crystal & symmetry & system & method & remark & result \\
\hline
amorphous phase of In-Ga-Zn-O with 2:1:1 cation stoichiometry & - & In atom (with a share of the trapped electrons; neighbours O at 2.14, 2.18, 2.18 and 2.35 Å; nearest metal In at 2.80 Å; 4.04 Å from the defect) at interstitial H (charge -1; as a hydroxyl; nearest metals In at 2.6 Å, In at 2.7 Å, Zn at 2.8 Å, Ga at 2.8 Å and Zn at 3.2 Å) & LAK on r²SCAN geometries & such values missed their lab check, which had only other elements; a learned potential made the glass; it may ionize in a larger cell; metals trap two of the electrons, and in HSE06 such forms are almost never as stable as charge +1 & quadrupole coupling C_Q of ¹¹⁵In -222 MHz; field-gradient asymmetry η 0.72 \\
pristine Co(0001) & - & C atom (in C4H9S; bonded to 2 H, C and S) of reacted BuSH (split into C4H9S (on Co) and H (on Co)), surface coverage 1.19 nm⁻² & r²SCAN ΔSCF on r²SCAN+rVV10 geometries & its lab check passed, but had no case like this; other products may be lower & core-level C 1s binding energy (from the Fermi level, calibrated to one measured line) 284.69 eV \\
amorphous-phase InGaZnO$_4$ & - & Ga atom (bonded to 4 O and 1 H; to 5 O without the defect; 1.83 Å from the defect) at an O vacancy holding one H (charge +1; as H on metal; the missing O was bonded to 1 In, 1 Ga and 1 Zn; nearest metals Zn at 1.9 Å, Ga at 2.0 Å, In at 2.2 Å, Ga at 2.6 Å and Ga at 2.9 Å) & HSE06 on r²SCAN geometries & such values missed their lab check; a learned potential made the glass & quadrupole coupling C_Q of ⁷¹Ga -13.0 MHz \\
amorphous phase of In-Ga-Zn-O with 4:1:1 cation stoichiometry & - & H on metal at interstitial H (charge -1) & r2SCAN & such values missed their lab check, which had only other elements; a learned potential made the glass; some sites aren't minima in HSE06; some sites include a lasting rearrangement of the glass; most sites probably have a lower form & size of the quadrupole coupling C_Q of ²H (mean over 16 sites) 0.053 MHz; size of the quadrupole coupling C_Q of ²H (lowest of 16 sites) 0.028 MHz; size of the quadrupole coupling C_Q of ²H (highest of 16 sites) 0.077 MHz; scatter (1σ) of the size of the quadrupole coupling C_Q of ²H (over 16 sites) 0.015 MHz; size of the quadrupole coupling C_Q of ²H (mean over the 5 sites where it's bonded to 2 In) 0.056 MHz; size of the quadrupole coupling C_Q of ²H (mean over the 3 sites where it's bonded to 2 In and 1 Zn) 0.039 MHz \\
hafnium oxide HfO$_2$ & P4$_2$/nmc & C substitutional on O & r²SCAN with HSE06 band edges & an unsure finite-size correction; such peaks were too low in GaN & emission peak if radiative (hole capture at charge +5) 1.21 eV \\
Si(OSiH$_3$)(OH)$_2$-OH cluster model of SiO$_2$ at the second transition state of silicon–oxygen bond scission by HF$_2$⁻ in aqueous medium & - & 3 further explicit waters, etchant at 1 mol/L, associative path; at this point: 2 H transfers & B3LYP-D4/C-PCM & - & Si-O distance (bond to the leaving group) 1.772 Å; magnitude of the imaginary frequency 607 cm-1 \\
cubic diamond (C) & - & Pt at a substitutional site, 1 × 10²⁰ cm⁻³ defects in the +1 charge state, 1 unpaired electron each, excluding scattering by free carriers & r²SCAN + T-matrix and Boltzmann transport & this method missed its lab check on dopants that give free carriers; leaves out scattering by the defect's spin or reorientation; rough, as its electronic state depends on the k-points; the force constants are rough & mean phonon-defect scattering rate from the force-constant change alone (4 THz) 2.9 ns⁻¹; mean phonon-defect scattering rate from the force-constant change alone (6 THz) 25 ns⁻¹; mean phonon-defect scattering rate from the force-constant change alone (8 THz) 200 ns⁻¹; mean phonon-defect scattering rate from the force-constant change alone (12 THz) 190 ns⁻¹; mean phonon-defect scattering rate from the force-constant change alone (16 THz) 150 ns⁻¹; mean phonon-defect scattering rate from the force-constant change alone (24 THz) 110 ns⁻¹ \\
Mo self-diffusion along the Σ3 (112)[1-10] symmetric tilt grain boundary in bcc Mo & - & - & r2SCAN & this method missed its lab check; may depend on the cell's width & migration barrier of the Mo self-interstitial (along [1-10]) 1.19 eV \\
Si(111), with one OH on each top Si atom & - & band of the Si-O stretch of OH bonded to Si (mixed with the motion of the slab's own bonds; one mode per cell), 1.2 nm² cell & PBEsol & not checked against measurements; an idealized termination & infrared intensity (per cell, field normal to the surface) 330 km/mol \\
α-cristobalite SiO$_2$(101) slab terminated by 4.9 single Si–OH groups per nm² of surface & - & etch step (*O)3SiF + PF5(g) → (*O)2SiF2 + *OPF4 (PF5 breaking the Si-O back bond), cell area 1.63 nm² & HSE06-D3(BJ)//r²SCAN+rVV10 & not checked against measurements & adsorption energy before reaction (negative if bound) -0.28 eV; reaction energy (from the separated reactants to the product) 0.57 eV; reaction energy (from the separated reactants to the product, at the best site found) 0.52 eV \\
gas-phase reaction GeMe3(NMe2) → GeHMe3 + MeN=CH2 & - & - & PBE0-D3(BJ) & not checked against measurements & reaction enthalpy at 298 K 112.1 kJ/mol; reaction entropy at 298 K and 1 bar 162 J/(mol K) \\
gas-phase dissociation RhCp(CO)(NMe3) → RhCp(CO) + NMe3 & - & - & B2GP-PLYP-D3(BJ)//ωB97X-D3(BJ) & not checked against measurements; a ground state's spin is unsure & bond dissociation energy at 0 K 1.59 eV \\
silicon (space group Fd-3m) with a substitutional nitrogen concentration of 1.5×10²¹ atoms/cm³ (3.12 at.%) & - & periodic impurity array (q = 0), undoped r2SCAN latt. params., site sym. 3m, w/o SOC & HSE06 on r²SCAN geometries & not checked against measurements; another form is close in energy, and other methods may prefer it; other states lie between the host-like edges & computed change in the band gap on doping (between the host-like band edges) 0.051 eV; computed gap between the doped cell's filled and empty bands (at the sampled k-points) 0.620 eV \\
gaseous i-C4H10 & - & name: isobutane & binary-encounter-Bethe (BEB) theory on Hartree-Fock orbitals with an ωB97M-V threshold & not checked against measurements & total electron-impact ionization cross section at 100 eV 10.8 Å²; total electron-impact ionization cross section at 200 eV 8.54 Å²; total electron-impact ionization cross section at 500 eV 4.98 Å²; total electron-impact ionization cross section at 1000 eV 3.01 Å² \\
bare Ru(0001) surface & - & MoF6 adsorbed, surface cell area 1.01 nm² & transition-state theory on rev-vdW-DF2//r²SCAN+rVV10 & this method missed its lab check on desorption & Arrhenius activation energy of molecular desorption (250 °C) 1.42 eV; log10 of the rate constant of molecular desorption in s⁻¹ (150 °C) 0.7; log10 of the rate constant of molecular desorption in s⁻¹ (250 °C) 3.9; log10 of the rate constant of molecular desorption in s⁻¹ (350 °C) 6.1; log10 of the rate constant of molecular desorption in s⁻¹ (450 °C) 7.6 \\
(111) surface of aluminum carrying 0.9 Br per nm² on the terrace & - & etch step *AlBr + *Br → AlBr2(g) (the Al is an adatom, and takes Br from the terrace), 1.10 nm² supercell & r²SCAN+rVV10 & not checked against measurements & reaction energy (to the adsorbed products, before desorption) -0.31 eV \\
O at an interstitial site in amorphous In-Zn oxide (In:Zn = 1:1 at. ratio) & - & at a site where it rests at charge 0 as a peroxide ion, with O bonded to Zn at 1.97 Å, In at 2.33 Å, In at 2.40 Å, and O bonded to In at 2.17 Å, Zn at 2.35 Å, In at 2.38 Å, Fermi level at the conduction band minimum, against ½O2 & HSE06 (relaxed in HSE06) & a learned potential made the glass; not checked against measurements, and a related check on crystals missed; one site in one model & formation energy (charge 0) 0.83 eV; formation energy (charge -1) 0.68 eV; formation energy (charge -2) -0.13 eV \\
the gas-phase reaction ZnCl(OSiH3) → ZnCl + OSiH3 & - & - & PBE0-D3(BJ) & - & Zn-O distance to the leaving ligand in the reactant 1.743 Å; total Wiberg-Mayer bond order to the leaving ligand 0.42; relaxed force constant of the bond that breaks 381 N/m; Bader charge on the leaving ligand in the reactant -0.65 e; electronic dissociation energy to unrelaxed fragments 422 kJ/mol \\
amorphous Al$_2$O$_3$ surface at a coverage of 7.2 OH per nm² & - & C atom (in C2H5; bonded to 2 H and C, and to Al of the surface) of reacted ZnEt2 (split into C2H5Zn (on O) and C2H5 (on Al)), surface coverage 0.45 nm⁻² & PBEsol ΔSCF on r²SCAN+rVV10 geometries & its lab check passed, but had no case like this; one small patch, and a learned potential made the glass; the surface is metastable, as it has a lower form; other products may be lower & core-level C 1s binding energy (from the vacuum level of the adsorbate-free surface, calibrated to one measured line) 288.17 eV \\
gas-phase negative ion formation via e⁻ + CH$_2$NH$_2$ → NH$_2$CH + H⁻ & - & parent molecule: aminomethyl radical & r²SCAN-D4//ωB97X-D3(BJ) & not checked against measurements & thermochemical threshold energy at 0 K 2.66 eV \\
Si$_{44}$O$_{66}$ model of amorphous SiOₓ with x = 1.5 & - & reaction Si-Si + HF → Si-F + H-Si of one molecule with one Si-Si bond, at one 2.37 Å bond picked for a low product, with the attacked Si bonded to 3 O and 1 Si, and the leaving Si to 2 O and 2 Si at angles of 99°, 109° and 117° to the bond & rev-vdW-DF2 on r²SCAN+rVV10 geometries & barely checked against measurements; the glass is a bond-switching model; other bonds change too; probably about 0.2 eV too low, to judge by coupled cluster on molecules & transition-state energy (relative to the free gas and the empty glass) 1.50 eV; activation barrier (from the molecule's lowest state beside the bond) 1.69 eV \\
bare W(110) surface & - & Mo(CO)6 adsorbed on a full inhibitor layer of thiophene (bound by thiophene → C4H4S*; 2.7 per nm²), less one molecule per cell,, surface cell area 1.48 nm² & r²SCAN+rVV10 & not checked against measurements & molecular adsorption energy (negative if bound) -0.62 eV \\
H/Si(110) surface, H-covered everywhere but the reaction site & - & reaction Si2H6(g) → SiH3* + SiH3* (dissociative adsorption; SiH3 goes to the Ge atom and SiH3 to the Si atom) at two bonded surface atoms (bare Si and bare Ge), 1.25 nm² supercell & rev-vdW-DF2//r²SCAN+rVV10 & r2SCAN+rVV10 missed its lab check on barriers & activation barrier (from the adsorbed state) 0.58 eV; transition-state energy (relative to the separated reactants) 0.15 eV; reverse barrier 2.13 eV; overall barrier (largest rise from any state to a later one) 0.58 eV \\
N on O's site in amorphous In-Ga oxide (In:Ga = 1:5) & - & at an O site originally bonded to Ga at 1.91 Å, Ga at 2.06 Å, Ga at 2.07 Å, In at 2.33 Å, Fermi level at the conduction band minimum, against ½N2 and ½O2 & r2SCAN & a learned potential made the glass; not checked against measurements, and a related check on crystals missed; a single hole may be bound too weakly; one site in one model & formation energy (charge 0) 4.85 eV \\
MgO in the rock-salt structure with Be occupying 12 of the 16 Mg sites in the cell & - & stress-free I4132 cell, most stable ordering found, pseudocubic frame with a ≤ b ≤ c & PBEsol on r²SCAN+rVV10 geometries & not checked against measurements; the rock-salt cell is probably only metastable; the structure is a saddle, not a minimum & mean Born effective charge of O along a -2.15 e; mean Born effective charge of O along b -2.15 e; mean Born effective charge of O along c -2.15 e \\
monoclinic Ga$_2$O$_3$ & - & P substitutional on Ga, tetrahedral Ga position, defect charge +2, defect conc. 1E20/cm³, carrier–phonon scattering omitted, directional avg. & r²SCAN + T-matrix and Boltzmann transport & this method missed its lab check on dopants that give free carriers; the defect's scattering is probably a little low & lattice thermal conductivity at 300 K (with only the defect's force-constant change) 15.6 W/(m K) \\
dissociation of CNH* into NH* and C* on Mo/N-terminated β-Mo$_2$N(001) & - & - & r²SCAN+rVV10//rev-vdW-DF2 & the same calculation in rev-vdW-DF2 missed its lab check; the program warned about an electronic state; the saddle has no imaginary mode on a rigid slab & activation barrier from the adsorbed reactant 1.49 eV \\
gaseous (CH3)2NCNCH(CH3)2 & - & - & ωB97M-V//ωB97X-D3(BJ) & not checked against measurements & adiabatic electron affinity 1.02 eV \\
gas-phase reaction GaMe2(OtBu) → GaMe2 + OtBu & - & - & ωB97M-V//PBE0-D3(BJ) & not checked against measurements & bond dissociation enthalpy at 298 K 399.4 kJ/mol; Gibbs energy of reaction at 298 K and 1 bar 346 kJ/mol; Gibbs energy of reaction at 500 K and 1 bar 307 kJ/mol; Gibbs energy of reaction at 700 K and 1 bar 270 kJ/mol \\
wurtzite Al0.75Sc0.25N with Ca on 6.25% of the cation sites and compensating vacancies on 2.08% of the N sites & - & stress-free, one quasi-random Al33Sc12Ca3N47 cell & PBEsol & - & static permittivity perpendicular to c (at fixed strain) 10.37; static permittivity along c (at fixed strain) 15.28 \\
GaN & P63mc & I3 (T2) stacking fault on (0001) & HSE06 on r²SCAN geometries & not checked against measurements & fault energy 68.7 mJ/m² \\
Fe + Mo system (two neutral atoms in free space) & - & state: lowest found, energy reference: free atoms & scalar-relativistic Hartree-Fock & not checked against measurements & interaction energy (0.25 Å apart) 11085.2 eV; interaction energy (0.3 Å apart) 7205.1 eV; interaction energy (0.35 Å apart) 4811.1 eV; interaction energy (0.4 Å apart) 3357.3 eV; interaction energy (0.45 Å apart) 2401.5 eV; interaction energy (0.5 Å apart) 1755.1 eV \\